{"formula": "monoclinic Bi1 O7 Sb1 Si2", "sg": "No. 5", "xc": "HSE06 hybrid DFT", "energy of formation [eV per atom]": -2.12}
{"formula": "trigonal Ca1 O6 Rh2", "sg": "No. 162", "xc": "r2SCAN meta-GGA", "energy of formation [eV per atom]": -1.36}
{"formula": "trigonal Sb2 Se3", "sg": "No. 164", "xc": "HSE06+D3(BJ)", "energy of formation [eV per atom]": -0.26, "lab value": "Sb2 Se3 (Pnma): formation enthalpy -127.7 kJ/mol (298 K)"}
{"formula": "Ca2As2O7", "sg": "P-1", "xc": "DFT-LDA", "remark": "doubtful: it includes the strain energy of another functional's geometry", "energy of formation [eV per atom]": -2.32}